Formula	Space group	System	Functional	Remark	Result
gaseous Mo(PH3)	-	name: (phosphine)molybdenum	binary-encounter-Bethe (BEB) theory on G0W0 levels//ωB97X-D3(BJ)	not checked against measurements; a species has a lower, rearranged form	total electron-impact ionization cross section Q_ion(50 eV) 13.2 Å²; total electron-impact ionization cross section Q_ion(70 eV) 13.0 Å²; total electron-impact ionization cross section Q_ion(100 eV) 12.0 Å²; total electron-impact ionization cross section Q_ion(200 eV) 8.97 Å²; total electron-impact ionization cross section Q_ion(500 eV) 5.05 Å²; total electron-impact ionization cross section Q_ion(1000 eV) 3.01 Å²
regular Si-O bond near the interface of monoclinic HfO2(001) on amorphous SiO2	-	0.6 Å into the amorphous SiO2 from interface 1, total charge 0, reaction: Si-O + a free H atom → Si• + H-O	DFT-HSE06	one path at one site in one model; the bonds that change differ from those named; not checked against measurements	energy of reaction (final minus initial state) 0.04 eV
gallium nitride	-	Sn(Ga)-F(i) pair, charge +1, C1 symmetry, atom: the defect's F, with 2 Ga, 1 N and 1 Sn as neighbours	DFT-r2SCAN	-	Einstein wavenumber ν̃_E in the stiffest direction with the remaining atoms held fixed 501 cm^-1; ν̃_E (intermediate-stiffness axis, all other atoms fixed) 378 cm^-1; single-atom vibrational frequency in the softest direction with all other atoms frozen 315 cm^-1
silver	Fm-3m, #225	vacancy-mediated migration of Be, on Ag's site, paired with a vacancy of Ag	optB86b-vdW on r2SCAN geometries	the same calculation in r2SCAN missed its lab check on differences between solutes	Q with thermal equilibrium vacancies 1.23 eV; diffusion activation energy at constant vacancy concentration 0.29 eV
ordered Sc0.125Al0.875N	Cm, #8	Ir(Sc) defect, an ordered alloy	DFT-r2SCAN	-	iridium Bader net charge at a total defect charge of -3 -0.65 e; iridium Bader net charge at a total defect charge of -4 -1.21 e
BP	F-43m	Ti on B's site at the coherent twin boundary on (111), a rotation twin, charge +1, relative to its site in the bulk on the polar fault's lower-energy side	r2SCAN (VASP)	not checked against measurements; uncertain by about 0.005 eV from the potential step across the fault	relative defect energy ΔE at a hexagonal (h) site 1.0 Å from the fault mid-plane towards the anion-polar face 0.187 eV; segregation energy in a cubic-stacked layer 1.6 Å from the fault centre towards the cation face -0.264 eV; site energy at 3.6 Å from the fault center toward the anion face (cubic stacking) 0.093 eV; segregation energy in a cubic-stacked layer 4.3 Å from the fault centre towards the cation face 0.072 eV; segregation energy in a cubic-stacked layer 6.9 Å from the fault centre towards the cation face 0.047 eV
NH2/H-terminated AlN(10-10) (one NH2 per surface Al, one H per surface N)	-	reaction N-AlMeCl* + H → N-AlCl* + CH4 (ligand's removal by a hydrogen atom; following N-H* + AlMe2Cl → N-AlMeCl* + CH4; the grafted Al is bonded to one N and one NH2 of the surface), 0.93 nm² cell	transition-state theory on r2SCAN+rVV10	not checked against measurements	log_10 r for barrier crossing from the gas phase (r in s⁻¹ per unoccupied site, p = 1 Torr, T = 100 °C) -4.3; log_10 r for barrier crossing from the gas phase (r in s⁻¹ per unoccupied site, p = 1 Torr, T = 200 °C) -2.2; log_10 r for barrier crossing from the gas phase (r in s⁻¹ per unoccupied site, p = 1 Torr, T = 300 °C) -0.9; log_10 r for barrier crossing from the gas phase (r in s⁻¹ per unoccupied site, p = 1 Torr, T = 400 °C) 0.1
gaseous B(NMe2)	-	name: (dimethylamido)boron	G0W0@ωB97X-D3(BJ)//ωB97X-D3(BJ)	not checked against measurements	IE of occupied level 8, numbered from the top with degenerate levels merged 22.0 eV; IE of occupied level 9, numbered from the top with degenerate levels merged 24.1 eV; IE of occupied level 10, numbered from the top with degenerate levels merged 29.1 eV
NiCp2 adsorbed on α-quartz SiO2(0001) with 9.7 geminal silanols per nm²	-	coverage 0.70 per nm², intact	r2SCAN+rVV10	-	largest change in nickel-carbon bond length on adsorption 0.014 Å
h-BN	P63/mmc	Si on B's site next to a vacancy of N, at the measured lattice, charge -2, atom: Si with 2 N at 1.93 to 1.96 Å and 3 B at 1.94 to 2.29 Å, part of the defect	HSE06 ΔSCF on r2SCAN geometries	such values missed their lab check; the frozen core may make Si's shifts 10 to 20% too large	Si 2p core-level binding energy shift relative to substitutional Si on the B site in charge state +1 -6.39 eV
Ti-substituted Pca2₁ HfO2, 12.5% of cation sites	-	(001) film at 0% biaxial strain, one quasi-random Hf28Ti4O64 cell, uniform polarization reversal with oxygen crossing the cation planes, through Pbcm	HSE06 on r2SCAN+rVV10 geometries	-	theoretical energy gap (at the transition state) 4.62 eV
amorphous Zr2Al2O7	-	one N2 molecule, at one cell's bottleneck, in a ring of 1 Al, 3 Zr and 4 O atoms, centred 1.84 Å from the nearest atom of the undisturbed glass, closest contact N to O 2.18 Å	transition-state theory on r2SCAN+rVV10	not checked against measurements; a learned potential made the glass; bonds of the glass change; for the intact gas, which may also react with the glass; the gas is partly an ion, which semilocal DFT favours; the barrier is only a lower bound for its path; a lower path may be missing; uncertain by an order of magnitude or more; a real film may be far more permeable	log10 of that cell's dilute-gas permeability in mol/(m s Pa) at 25 °C -99.0; log10 of that cell's dilute-gas permeability in mol/(m s Pa) at 200 °C -68.3; log10 of that cell's dilute-gas permeability in mol/(m s Pa) at 400 °C -52.8
SiH2I2* dissociation into SiH2I* and I* on Si-terminated NbSi2(10-12) with 16.3 preadsorbed F atoms per nm²	-	1.53 nm² cell	harmonic transition-state theory on rev-vdW-DF2	this method missed its lab check on clean surfaces' barriers; the surface itself rearranges; it may split as it lands; the layer has a lower arrangement that the search missed; the layer rearranges into a higher form than its reference, and a lower one may exist; may include a further rebuilding of the surface; only an estimate, as no saddle converged	log₁₀ of the forward rate constant k_f (s⁻¹) at 200 °C -11.6; log₁₀ of the forward rate constant k_f (s⁻¹) at 300 °C -7.3; log₁₀ of the forward rate constant k_f (s⁻¹) at 400 °C -4.2
amorphous phase of WO3	-	reaction W-O + H2 → W-H + H-O of one molecule with one W-O bond, at the bond with the lowest transition state found	rev-vdW-DF2 on r2SCAN+rVV10 geometries	barely checked against measurements; a learned potential made the glass; its cells are open ones, with large voids; probably about 0.2 eV too low, to judge by coupled cluster on molecules; the search is unsure in glasses with a metal; reducing the cations instead may be far more favourable; the attacked bond doesn't fully break	barrier to reaction from the molecule's energetically most favourable state beside the bond 1.41 eV
aluminum antimonide	-	Ag(i) defect	DD-RSH-CAM	a lower state may be missing; the guest may have taken a host atom's site; spin-orbit coupling matters here, and is left out; less sure for a partly filled d or f shell; a charge may not be stable; this method missed its lab check	trap level E_t − E_v (-1/0) 1.44 eV; trap depth E_c − E_t (-1/0) 0.35 eV
amorphous oxide with a metal composition of In:Ga:Zn = 1:1:2	-	Zn atom (bonded to 4 O; 3.20 Å from the defect) at an O vacancy (charge +2; the missing O was bonded to 1 In, 1 Ga and 1 Zn; nearest metals In at 2.2 Å, Ga at 2.3 Å, Zn at 2.4 Å, Zn at 3.2 Å and Zn at 3.3 Å)	DFT-r2SCAN	such values missed their lab check; a learned potential made the glass; the sign means little, as η is near 1	electric quadrupole interaction constant C_Q(⁶⁷Zn) -31.5 MHz; EFG tensor asymmetry 1
monoclinic ZrO2	P21/c	Ge on Zr's site next to Ta on Zr's site, charge 0, spin 1/2, about C1 symmetry, nucleus: Ta with 7 O at 1.96 to 2.25 Å, part of the defect, 3.89 Å from the atom with the most spin	DFT-HSE06	transition-metal guests' couplings missed their lab check; this charge is never the stable one; the isotropic part lacks core polarization; in a test radical the isotropic part was over 25% off the all-electron value	anisotropic hf constant b(¹⁸¹Ta) (defined by A∥ = a + 2b) 0.73 MHz
α-alumina	R-3c, #167	F(O)-La(Al) pair, charge -1, atom: O with 3 Al at 1.83 to 1.86 Å, 1 F at 2.22 Å and 1 La at 2.59 Å, 2.2 Å from the defect	HSE06 ΔSCF on r2SCAN geometries	such values missed their lab check	O 1s core-level shift (CLS) referenced to the ideal bulk crystal -1.30 eV
interstitial O in non-crystalline In-Zn oxide of metal ratio In:Zn = 1:5	-	-	HSE06 (relaxed in HSE06)	a learned potential made the glass; not checked against measurements; it may sooner change its charge at most sites; a lower hop is often missed	standard deviation over sites of the lowest single-hop barrier (charge -2, the spare oxide ion moves on) 0.39 eV; standard deviation over sites of the lowest single-hop barrier (charge 0, the O-O bond passes to another pair of O) 0.21 eV
(2×1)-reconstructed Si(100) carrying one Cl on every dimer atom	-	etch step (*Ge)2(*GeCl)SiCl + Cl(g) → (*Ge)(*GeCl)SiCl2 + *Ge• (Cl• breaking the Si-Ge back bond, from the Si side; Ge in place of three of the site's Si neighbours), 1.18 nm² cell	r2SCAN+rVV10	this method missed its lab check on barriers; its electronic state is in doubt; semilocal DFT tends to lower or remove radicals' barriers; the saddle covers only part of the step; the saddle may be that of another motion; without the halogen atom's spin-orbit coupling	apparent activation barrier relative to the separated reactants -1.06 eV
the aqueous cleavage of the Zr-N bond of Zr(OH)3-NHZr(OH)3 (a cluster model of the oxidised surface of a nitride of Zr) by OH⁻	-	3 further explicit waters, etchant at 1 mol/L, hydrolysis	r2SCAN-D4/SMD//B3LYP-D4	this method missed its lab check; the metal has fewer neighbors than in many solids, so may react far more easily than its film; the metal may hold too few waters; ωB97M-V's barriers on metals are below measured ones; forms with a further bridge, which can be much lower, were left out	largest free energy barrier at 25 °C measured from the reactants or any preceding minimum 49.8 kJ mol⁻¹; log10 k (Eyring, per bond, k in s⁻¹, 25 °C, 1 M etchant) 4.1
the gas-phase dissociative electron attachment e⁻ + BMe2(SiMe3) → BMe2⁻ + SiMe3	-	-	B2GP-PLYP-D3(BJ)//ωB97X-D3(BJ)	not checked against measurements	thermodynamic threshold (T = 0 K) 3.60 eV
ferroelectric orthorhombic hafnium oxide	-	H(i)-O(i) pair, charge -3, C1 symmetry, local vibrational mode: the 2nd highest of 4	RPBE at r2SCAN's lattice	-	harmonic frequency calculated in the 96-atom host supercell with one k-point 1267 cm^-1
amorphous ternary oxide containing indium and gallium in a mole ratio of 1 to 1	-	O atom (bonded to 1 In and 2 Ga; 3.89 Å from the defect) at interstitial H (charge +1; as a hydroxyl; nearest metals Ga at 2.5 Å, In at 2.6 Å, In at 2.9 Å, Ga at 3.1 Å and Ga at 3.2 Å)	HSE06 on r2SCAN geometries	such values missed their lab check; a learned potential made the glass	C_Q (e²qQ/h) of ¹⁷O 4.81 MHz
amorphous In-Ga oxide (In:Ga = 2:1)	-	In atom (bonded to 6 O; 4.00 Å from the defect) at an O vacancy holding two H (charge 0; as two H on metals; the missing O was bonded to 4 In; nearest metals In at 2.2 Å, In at 2.2 Å, In at 2.3 Å, In at 2.4 Å and Ga at 3.7 Å)	LAK on r2SCAN geometries	such values missed their lab check, which had only other elements; a learned potential made the glass	¹¹⁵In nuclear quadrupole coupling constant (C_Q) -203 MHz
hydroxylated wurtzite-phase ZnO(10-10) carrying 3.0 terminal and 3.0 bridging OH with 3.0 co-adsorbed H2O per nm²	-	C atom (in C9H21O3Ti; bonded to H, O and 2 C; one of 3 alike) of the adsorbed product of the step O-H* + Ti(OiPr)4 → O-Ti(OiPr)3* + iPrOH, coverage 0.75 per nm²	r2SCAN ΔSCF on r2SCAN+rVV10 geometries	its lab check passed, but had no case like this; the product may have lower forms	C 1s core ionization energy (relative to the vacuum level of the surface with no adsorbate, calibrated using one experimental peak) 291.16 eV
clean (2 × 1) Ge(001) surface	-	band of the Si-H stretch of SiH bonded to two Cl and Ge (one mode per cell) at the reacting site after the step SiH2Cl2(g) → SiHCl2* + H* (at the two atoms of one dimer (bare Ge and bare Ge)), 2.6 nm² cell	DFT-PBEsol	not checked against measurements; the product may have lower forms; rough, from few k-points	in-plane IR intensity per cell (x + y) 160 km/mol
ligand redistribution GaH2F(g) + SiH4(g) → GaH3(g) + SiH3F(g)	-	-	r2SCAN-D4//ωB97X-D3(BJ)	not checked against measurements	enthalpy of the singlet transition state relative to the separated reactants at 298 K 11.1 kJ mol⁻¹
silicon carbide	P63mc, #186	substitutional P on the Si site at the Si-core vacancy-type Frank partial, 4H polytype, Burgers vector 1/4[0001], line along ⟨11-20⟩, fault plane (0001), lowest core structure found, one defect per 12.3 Å of line	dielectric-dependent r2SCAN hybrid on r2SCAN geometries	the same calculation in r2SCAN missed its lab check in Si	binding energy to the dislocation in charge state +1 (positive = attractive) 0.78 eV
amorphous oxide with a metal composition of In:Ga:Zn = 10:1:1	-	In atom (with a share of the trapped electrons; neighbours O at 2.09, 2.10, 2.10 and 2.32 Å; nearest metal In at 3.02 Å; 2.13 Å from the defect) at an O vacancy holding one H (charge -1; as H on metal; the missing O was bonded to 2 In and 1 Ga; nearest metals In at 1.6 Å, In at 2.1 Å, Ga at 2.4 Å, Zn at 3.6 Å and In at 3.9 Å)	HSE06 on r2SCAN geometries	such values missed their lab check, which had only other elements; a learned potential made the glass; it may ionize in a larger cell; metals trap two of the electrons, and in HSE06 such forms are almost never as stable as charge +1	¹¹⁵In nuclear quadrupole coupling constant (C_Q) 128 MHz; EFG tensor asymmetry 0.73
bare anatase TiO2(101)	-	ordered monolayer of the thiol C6H6S (R-SH → RS* + H*, R = phenyl, H* on a surface anion), 5.17 molecules per nm², 2 per cell	rev-vdW-DF2	not every molecule is bonded to the surface; protons moved, so the layer isn't quite the equation's product	average number of bonds formed with the substrate 0.5 per molecule; adsorbate sulfur to surface titanium bond length 2.38 Å
amorphous phase of HfAl2O5	-	reaction Hf-O + HCl → Hf-Cl + H-O of one molecule with one Hf-O bond, at one 2.3 Å bond picked for a low transition state, with the attacked Hf bonded to 7 O, and the leaving O to 2 Al and 1 Hf at angles of 99° and 128° to the bond, in the product	r2SCAN+rVV10	a learned potential made the glass; other bonds change too; the molecule falls apart with no barrier; the attacked bond doesn't fully break	q_Bader(attacked Hf) 2.61 e; Bader charge on the leaving O atom -1.50 e; Bader charge of the chlorine from the molecule -0.70 e; Bader charge on the transferred H atom 0.66 e